Computed values

- Ru(0001) / 15-atomic-plane TaN(111) (rock salt, Ta termination) / Ru(0001), with hcp Ru, listed from the bottom up, matched at 4:3:4 surface cells, strained by up to 0.3%, each crystal's close-packed rows turned from the last one's by 30° then 30°: DFT (r2SCAN) (remark: an idealized interface; a lower structure may exist) areal Bader charge density of the bottom Ru -5.9 e/nm², σ_Bader(TaN) 11.7 e/nm², net Bader charge per unit area of the upper Ru -5.8 e/nm²